DFT-HSE06 predicts that Rb$_2$Li$_4$Ac$_2$Bi$_3$Sb (space group Cm) has an average distance from Bi to its 3 nearest neighbors of 2.841 Å and an average distance from Sb to its 3 nearest neighbors of 2.813 Å.